{"formula": "Ho₂O₂Se", "sg": "P3̄m1", "xc": "r2SCAN", "highest phonon frequency [cm-1]": 566, "highest longitudinal phonon frequency at gamma [cm-1]": 565, "mean phonon frequency [cm-1]": 253, "Debye temperature of the mean phonon frequency [K]": 485, "widest phonon gap [cm-1]": 68, "zero point energy [meV/atom]": 47.0}
{"formula": "Al₅Sc₃O₁₂", "sg": "Ia3̄d", "xc": "r2SCAN", "highest phonon frequency [cm-1]": 927, "mean phonon frequency [cm-1]": 450, "Debye temperature of the mean phonon frequency [K]": 863, "widest phonon gap [cm-1]": 50, "zero point energy [meV/atom]": 83.7, "isochoric specific heat at 298 K [J/(g K)]": 0.735}